Relaxed structures from a DFT study of interstitial H in amorphous In-Sn-Zn oxide (In:Sn:Zn = 3:1:2)

They can include metastable forms and reference structures, such as a clean host or a free molecule. Learned potentials proposed many of the starting structures, and made any amorphous part.

A periodic cell (HIn30O85Sn10Zn20, charge -1), relaxed in r2SCAN:
146
Lattice="12.2777 0 0 0 12.2777 0 0 0 12.2777" pbc="T T T"
Zn 4.94 1.621 0.049
O 0.775 1.766 0.01
In 11.857 10.243 0.058
O 4.185 12.164 0.057
Zn 2.493 6.04 0.215
O 4.437 6.406 0.213
O 10.67 2.622 0.297
Zn 5.726 7.886 0.251
O 8.868 4.563 0.448
O 7.852 1.493 0.53
Zn 5.452 4.809 0.465
O 4.431 9.411 0.536
O 2.289 4.211 0.604
O 1.73 10.614 0.796
O 11.183 12.128 0.805
O 4.762 3.136 1.097
O 1.652 7.493 1.204
Zn 7.572 11.976 1.249
O 9.711 7.03 1.303
O 11.896 5.009 1.493
Sn 11.851 7.093 1.451
O 6.955 8.67 1.458
In 9.031 8.969 1.594
O 2.53 1.184 1.683
In 9.105 2.587 1.812
O 11.554 9.1 1.848
In 0.26 1.567 2.121
O 6.397 5.141 2.158
In 8.461 5.728 2.282
O 8.822 10.916 2.291
In 2.914 3.474 2.443
O 6.02 12.019 2.435
Zn 4.196 0.564 2.539
In 5.465 9.86 2.569
Zn 5.906 3.188 2.691
Zn 10.564 11.767 2.686
Zn 2.722 7.428 2.886
In 1.83 10.589 2.936
O 10.509 1.496 3.092
O 0.423 12.059 3.13
O 9.629 4.186 3.207
O 3.341 5.496 3.192
O 7.5 2.411 3.296
O 4.547 8.053 3.339
O 0.981 3.099 3.394
Zn 5.368 6.225 3.392
O 3.756 11.129 3.437
O 11.848 6.764 3.459
O 4.307 2.378 3.585
In 11.65 4.654 3.605
O 9.38 8.441 3.741
O 1.55 8.734 3.858
Zn 6.744 0.664 4.101
In 11.499 8.759 4.103
O 7.761 5.914 4.293
O 6.6 9.679 4.392
O 10.802 10.767 4.456
Zn 7.887 3.923 4.64
In 8.619 10.31 4.573
O 8.368 0.024 4.842
Zn 3.151 5.792 5.113
Zn 0.038 11.877 5.075
In 9.842 1.376 5.205
In 8.769 7.273 5.443
O 1.608 10.894 5.391
O 5.41 0.632 5.549
O 6.022 3.931 5.524
O 5.093 6.431 5.454
In 5.386 8.484 5.505
In 3.557 11.752 5.533
O 12.222 4.521 5.573
In 4.455 2.565 5.729
In 1.131 2.826 5.726
O 11.847 1.273 5.937
O 2.639 1.367 5.925
O 8.548 2.755 5.991
O 2.946 4.127 6.041
Sn 1.822 8.942 6.007
O 3.782 9.643 6.036
O 1.986 6.925 6.107
O 12.098 8.68 6.153
O 8.892 9.184 6.363
Zn 0.081 6.29 6.497
O 10.411 6.686 6.559
Sn 6.118 5.366 6.894
H 6.988 11.148 6.945
O 7.625 6.644 7.228
O 9.598 0.739 7.445
Zn 5.917 0.135 7.471
In 10.53 9.029 7.639
O 5.399 8.384 7.661
O 4.039 11.786 7.698
O 10.028 3.982 7.837
O 4.47 2.322 7.897
Zn 8.327 11.501 7.87
In 11.573 0.448 8.024
Sn 8.545 2.567 8.001
O 1.32 2.974 7.99
In 2.534 4.784 8.026
O 2.169 9.171 8.039
O 7.03 4.037 8.243
O 1.27 12.169 8.21
In 2.733 1.253 8.273
O 4.604 5.473 8.262
In 9.568 6.029 8.345
Sn 4.098 9.85 8.326
O 0.666 5.702 8.415
O 11.373 10.68 8.504
O 7.319 0.942 8.653
In 11.809 3.841 8.898
In 7.033 8.472 9.004
O 8.634 9.853 8.985
O 10.941 7.604 9.126
In 1.033 10.429 9.344
O 5.799 10.427 9.3
In 5.334 3.351 9.434
O 11.528 1.842 9.601
O 8.35 6.874 9.967
Zn 0.485 7.066 9.997
O 8.525 2.8 10.085
O 3.286 4.209 10.051
O 10.174 4.934 10.242
In 4.453 6.315 10.268
O 3.185 10.259 10.262
O 2.757 1.477 10.573
O 5.681 7.971 10.552
O 9.546 0.156 10.658
O 5.826 1.789 10.705
In 8.094 4.796 10.738
O 2.462 7.014 10.699
Sn 7.709 1.096 10.79
O 0.332 4.191 10.837
Zn 8.872 10.592 10.753
O 6.021 4.806 10.861
Zn 10.015 7.682 10.873
O 0.602 9.024 10.905
O 0.496 11.803 10.995
Sn 1.966 3.195 11.236
In 5.185 10.674 11.246
Sn 11.238 1.026 11.401
O 7.182 11.439 11.583
O 11.591 6.676 11.735
In 2.541 8.884 11.864
O 9.873 9.386 11.87
Sn 10.961 4.607 12.049
Sn 2.183 0.155 12.135

A periodic cell (HIn30O85Sn10Zn20, charge -1), relaxed in HSE06:
146
Lattice="12.2777 0 0 0 12.2777 0 0 0 12.2777" pbc="T T T"
O 0.758 1.766 0.037
O 4.152 12.173 0.03
In 11.85 10.238 0.059
Zn 2.512 6.05 0.23
O 4.454 6.395 0.207
Zn 5.714 7.908 0.228
O 10.652 2.626 0.278
O 8.875 4.584 0.43
O 7.883 1.489 0.534
Zn 5.472 4.799 0.464
O 4.418 9.422 0.506
O 2.295 4.215 0.62
O 1.727 10.62 0.795
O 11.178 12.113 0.794
O 4.761 3.131 1.098
O 1.64 7.495 1.197
Zn 7.556 11.975 1.247
O 9.702 7.029 1.338
Sn 11.84 7.094 1.437
O 6.939 8.705 1.441
O 11.895 5.019 1.473
In 9.015 8.957 1.6
O 2.531 1.179 1.678
In 9.124 2.566 1.82
O 11.546 9.087 1.829
In 0.273 1.559 2.142
O 6.404 5.151 2.172
In 8.479 5.695 2.292
O 8.809 10.9 2.281
O 6.014 12.012 2.446
In 2.917 3.489 2.455
Zn 4.194 0.574 2.554
In 5.476 9.861 2.579
Zn 5.908 3.186 2.686
Zn 10.546 11.759 2.672
Zn 2.684 7.446 2.899
In 1.848 10.61 2.92
O 10.519 1.48 3.096
O 0.439 12.056 3.123
O 9.67 4.161 3.163
O 3.323 5.509 3.209
O 7.504 2.415 3.296
O 4.528 8.073 3.334
O 0.989 3.099 3.38
Zn 5.316 6.236 3.359
O 11.861 6.766 3.437
O 3.756 11.141 3.45
O 4.301 2.397 3.591
In 11.667 4.66 3.579
O 9.384 8.439 3.754
O 1.533 8.781 3.845
Zn 6.754 0.661 4.114
In 11.501 8.759 4.08
O 7.842 5.875 4.307
O 6.608 9.654 4.396
O 10.799 10.76 4.425
In 8.625 10.291 4.583
Zn 7.877 3.905 4.662
O 8.383 0.005 4.836
Zn 3.164 5.801 5.15
Zn 0.032 11.855 5.059
In 9.845 1.356 5.215
O 1.619 10.916 5.412
O 6.005 3.933 5.545
O 12.218 4.497 5.541
O 5.111 6.441 5.451
In 8.8 7.258 5.451
In 5.372 8.49 5.505
In 3.555 11.761 5.543
O 5.403 0.65 5.561
In 4.441 2.574 5.739
In 1.119 2.814 5.733
O 11.841 1.25 5.939
O 2.639 1.375 5.928
O 8.571 2.74 5.999
O 2.922 4.129 6.048
O 1.956 6.97 6.047
Sn 1.809 8.97 5.997
O 3.777 9.651 6.034
O 12.091 8.732 6.121
O 8.922 9.166 6.368
Zn 0.111 6.244 6.497
O 10.44 6.685 6.571
Sn 6.115 5.37 6.898
H 7.032 11.117 6.944
O 7.633 6.621 7.209
Zn 5.952 0.084 7.45
O 9.61 0.751 7.468
O 5.406 8.416 7.65
In 10.566 9.019 7.621
O 4.053 11.795 7.7
O 4.368 2.429 7.919
O 10.027 3.978 7.86
Zn 8.359 11.505 7.915
In 11.581 0.451 8.037
Sn 8.546 2.566 8.003
O 1.289 2.94 7.986
O 2.165 9.196 8.021
In 2.564 4.686 8.062
O 7.022 4.02 8.219
O 1.27 12.177 8.247
In 2.728 1.246 8.279
O 4.607 5.476 8.265
In 9.584 6.027 8.34
Sn 4.088 9.856 8.32
O 0.707 5.655 8.412
O 11.384 10.68 8.483
O 7.318 0.951 8.65
In 11.806 3.827 8.914
In 7.023 8.483 9.004
O 8.618 9.849 9.013
O 10.965 7.602 9.11
In 1.03 10.43 9.35
O 5.771 10.412 9.314
In 5.365 3.355 9.431
O 11.521 1.83 9.616
O 8.367 6.862 9.937
Zn 0.498 7.043 9.994
O 8.501 2.81 10.074
O 3.284 4.211 10.086
O 10.184 4.928 10.243
O 3.176 10.245 10.242
In 4.452 6.301 10.273
O 5.7 7.927 10.53
O 2.74 1.498 10.61
O 9.536 0.167 10.675
O 5.837 1.802 10.698
In 8.108 4.807 10.733
O 2.474 7.024 10.709
Sn 7.712 1.111 10.802
O 0.325 4.177 10.848
Zn 10.025 7.697 10.847
Zn 8.853 10.601 10.78
O 6.04 4.8 10.856
O 0.601 9.039 10.909
O 0.495 11.81 11.007
In 5.16 10.702 11.239
Sn 1.955 3.203 11.266
Sn 11.232 1.026 11.415
O 7.156 11.467 11.574
O 11.573 6.676 11.735
In 2.533 8.892 11.853
O 9.863 9.383 11.875
Sn 10.949 4.606 12.05
Sn 2.156 0.161 12.149
Zn 4.868 1.645 12.269

A periodic cell (HIn30O85Sn10Zn20, charge -1), relaxed in r2SCAN:
146
Lattice="12.2777 0 0 0 12.2777 0 0 0 12.2777" pbc="T T T"
In 11.792 10.249 0.088
Zn 2.457 6.008 0.188
O 4.398 6.438 0.164
O 4.238 12.182 0.223
O 10.673 2.621 0.281
Zn 5.72 7.874 0.341
O 8.862 4.57 0.404
Zn 5.402 4.834 0.412
O 7.886 1.504 0.516
O 4.377 9.384 0.548
O 2.261 4.183 0.599
O 11.059 12.13 0.792
O 1.621 10.595 0.864
O 4.736 3.134 1.014
O 1.625 7.464 1.221
O 9.685 7.033 1.335
Zn 7.56 12.013 1.289
O 11.871 4.998 1.482
Sn 11.821 7.078 1.456
O 6.949 8.721 1.494
O 2.489 1.162 1.645
In 9.019 8.973 1.66
In 9.137 2.576 1.813
O 11.512 9.082 1.868
In 0.325 1.523 2.076
O 6.375 5.084 2.102
In 8.423 5.704 2.235
O 8.81 10.94 2.34
Zn 4.19 0.507 2.4
In 2.931 3.437 2.42
Zn 5.937 3.068 2.544
O 6.046 12.033 2.493
In 5.471 9.889 2.572
Zn 10.56 11.775 2.706
Zn 2.748 7.409 2.874
In 1.83 10.591 2.974
O 10.517 1.504 3.105
O 0.375 12.028 3.115
O 9.605 4.192 3.198
O 3.345 5.468 3.205
O 7.51 2.369 3.281
O 4.596 8.016 3.311
O 0.992 3.078 3.377
Zn 5.391 6.138 3.417
O 3.773 11.112 3.437
O 4.342 2.334 3.533
O 11.832 6.745 3.463
In 11.645 4.629 3.586
O 9.369 8.453 3.78
O 1.567 8.708 3.866
In 11.492 8.746 4.091
Zn 6.765 0.625 4.155
O 7.687 5.943 4.228
O 6.598 9.771 4.391
O 10.794 10.759 4.487
Zn 7.845 3.926 4.587
In 8.63 10.319 4.637
O 8.351 0.015 5.028
Zn 3.123 5.784 5.12
Zn 0.039 11.855 5.071
In 9.84 1.406 5.191
In 8.757 7.242 5.428
In 5.438 8.451 5.398
O 1.647 10.905 5.35
O 6.008 3.928 5.489
O 12.25 4.511 5.545
O 5.057 6.413 5.472
In 3.616 11.717 5.539
O 5.46 0.602 5.638
In 4.473 2.545 5.667
In 1.17 2.825 5.689
O 11.881 1.288 5.874
O 2.68 1.354 5.926
O 8.547 2.8 5.958
Sn 1.803 8.946 6.005
O 3.792 9.54 6.041
O 2.979 4.115 6.078
O 12.09 8.712 6.124
O 1.98 6.92 6.153
O 8.84 9.146 6.414
Zn 0.081 6.271 6.469
O 10.44 6.7 6.508
Sn 6.106 5.347 6.875
O 7.698 6.493 7.158
O 9.707 0.928 7.483
O 5.753 8.555 7.469
In 10.549 9.06 7.589
Zn 5.748 0.44 7.675
O 4.053 11.701 7.688
O 10.037 4.011 7.808
O 4.581 2.214 7.897
In 11.704 0.614 7.962
Sn 8.542 2.622 7.967
O 1.302 2.948 7.965
In 2.498 4.812 8.039
O 2.073 9.335 8.003
O 6.976 3.994 8.215
Sn 4.159 9.7 8.206
In 2.771 1.259 8.259
O 4.604 5.487 8.283
In 9.598 6.051 8.3
O 1.306 12.204 8.254
O 0.631 5.705 8.412
O 11.284 10.829 8.361
Zn 8.884 11.697 8.394
O 7.388 0.8 8.601
In 11.796 3.864 8.909
In 7.1 8.559 9.046
O 10.953 7.654 9.093
O 8.68 9.925 9.099
H 3.877 8.265 9.249
In 5.258 3.461 9.429
O 5.697 10.412 9.362
In 0.937 10.466 9.351
O 11.526 1.88 9.623
O 8.394 6.893 9.898
O 8.479 2.802 10.045
O 3.216 4.146 10.01
Zn 0.46 7.087 10.003
O 10.165 4.926 10.216
In 4.464 6.552 10.225
O 9.477 0.137 10.556
O 2.847 1.456 10.61
O 5.8 1.812 10.598
In 8.078 4.832 10.7
O 2.389 7.017 10.741
O 5.926 7.975 10.681
O 2.886 10.674 10.651
Sn 7.661 1.121 10.799
O 0.331 4.205 10.845
O 6.005 4.884 10.825
Zn 10.013 7.71 10.844
O 0.521 9.026 10.899
Zn 8.75 10.579 10.948
O 0.327 11.771 10.974
Sn 1.924 3.137 11.248
In 5.105 10.681 11.292
Sn 11.192 1.007 11.385
O 7.116 11.48 11.624
O 11.544 6.678 11.734
In 2.441 8.901 11.917
O 9.829 9.363 11.92
Sn 10.942 4.607 12.03
Sn 2.212 12.255 11.998
Zn 4.746 1.681 12.124
O 0.769 1.677 12.219

A periodic cell (HIn30O85Sn10Zn20, charge -1), relaxed in HSE06:
146
Lattice="12.2777 0 0 0 12.2777 0 0 0 12.2777" pbc="T T T"
In 11.789 10.252 0.092
Zn 2.477 6.024 0.195
O 4.417 6.425 0.152
O 4.228 12.199 0.234
O 10.643 2.63 0.263
Zn 5.715 7.902 0.295
O 8.868 4.607 0.379
Zn 5.423 4.822 0.41
O 7.901 1.506 0.531
O 4.372 9.392 0.512
O 2.275 4.189 0.601
O 11.067 12.13 0.796
O 1.619 10.598 0.873
O 4.735 3.129 1.019
O 1.618 7.469 1.212
Zn 7.549 12.008 1.286
O 9.681 7.035 1.364
Sn 11.813 7.082 1.44
O 11.875 5.012 1.458
O 6.937 8.749 1.468
O 2.477 1.139 1.635
In 9.005 8.963 1.661
In 9.157 2.546 1.83
O 11.511 9.073 1.851
In 0.34 1.504 2.093
O 6.385 5.097 2.114
In 8.445 5.674 2.242
O 8.806 10.923 2.329
Zn 4.191 0.501 2.393
In 2.932 3.452 2.42
Zn 5.934 3.073 2.548
O 6.047 12.014 2.505
In 5.484 9.881 2.584
Zn 10.553 11.763 2.704
Zn 2.714 7.423 2.886
In 1.842 10.605 2.973
O 10.52 1.482 3.122
O 0.39 12.024 3.125
O 9.65 4.167 3.15
O 3.327 5.479 3.221
O 7.512 2.374 3.283
O 4.579 8.03 3.31
O 0.999 3.072 3.358
Zn 5.342 6.149 3.379
O 11.847 6.746 3.439
O 3.775 11.114 3.447
O 4.325 2.35 3.532
In 11.666 4.632 3.553
O 9.377 8.448 3.786
O 1.554 8.742 3.863
In 11.497 8.742 4.071
Zn 6.773 0.62 4.163
O 7.77 5.902 4.239
O 6.615 9.73 4.389
O 10.795 10.748 4.468
Zn 7.843 3.909 4.607
In 8.64 10.298 4.639
O 8.361 12.268 5.026
Zn 0.037 11.839 5.07
In 9.841 1.382 5.205
Zn 3.14 5.785 5.155
In 8.788 7.227 5.432
In 5.428 8.451 5.402
O 1.66 10.915 5.367
O 5.993 3.921 5.504
O 12.258 4.493 5.507
O 5.082 6.415 5.468
In 3.616 11.717 5.544
O 5.442 0.617 5.631
In 4.457 2.55 5.66
In 1.153 2.813 5.698
O 11.871 1.266 5.896
O 2.674 1.36 5.928
O 8.567 2.782 5.967
Sn 1.794 8.964 6.007
O 3.787 9.534 6.043
O 2.965 4.11 6.096
O 1.963 6.951 6.116
O 12.086 8.743 6.098
O 8.877 9.131 6.412
Zn 0.1 6.237 6.463
O 10.462 6.688 6.514
Sn 6.111 5.341 6.875
O 7.704 6.47 7.138
O 9.701 0.925 7.503
O 5.771 8.593 7.459
In 10.581 9.061 7.576
Zn 5.735 0.468 7.666
O 4.057 11.693 7.682
O 10.036 4.008 7.828
O 4.553 2.219 7.907
In 11.688 0.6 7.987
Sn 8.544 2.622 7.972
O 1.288 2.932 7.965
O 2.071 9.366 7.997
In 2.503 4.757 8.066
In 2.761 1.257 8.241
O 6.968 3.975 8.191
Sn 4.159 9.695 8.198
O 4.607 5.473 8.28
In 9.611 6.052 8.293
O 1.295 12.23 8.301
O 0.653 5.672 8.41
O 11.309 10.814 8.367
Zn 8.832 11.707 8.391
O 7.376 0.823 8.598
In 11.79 3.853 8.924
In 7.091 8.568 9.048
O 10.968 7.66 9.076
O 8.646 9.944 9.109
H 3.863 8.269 9.227
In 5.277 3.454 9.423
O 5.66 10.389 9.393
In 0.95 10.48 9.369
O 11.519 1.874 9.635
O 8.411 6.891 9.869
O 8.459 2.817 10.037
O 3.216 4.125 10.019
Zn 0.468 7.085 10.003
O 10.174 4.927 10.213
In 4.462 6.526 10.223
O 9.472 0.163 10.582
O 5.812 1.821 10.601
O 5.941 7.905 10.639
O 2.845 1.473 10.667
In 8.089 4.849 10.693
O 2.407 7.032 10.74
O 2.866 10.703 10.675
Sn 7.667 1.145 10.822
O 6.023 4.863 10.817
Zn 10.023 7.728 10.823
O 0.324 4.195 10.852
O 0.526 9.042 10.906
Zn 8.749 10.6 10.955
O 0.325 11.783 10.998
Sn 1.91 3.143 11.27
In 5.081 10.73 11.298
Sn 11.193 1.015 11.402
O 7.104 11.51 11.615
O 11.53 6.683 11.732
In 2.436 8.915 11.914
O 9.823 9.371 11.92
Sn 10.929 4.61 12.028
Sn 2.198 12.259 12.022
Zn 4.689 1.706 12.08
O 0.749 1.694 12.242
